Simulation summary

When calcium at the Σ7 (321)[-111] symmetric tilt grain boundary in body-centered cubic molybdenum (one segregated atom for every 0.93 nm² of boundary) is calculated with RPBE (remark: the same calculation in r2SCAN missed its lab check), the ΔE_seg for the most stable segregation site, bulk Mo substitutional reference (negative = attractive) is -1.71 eV.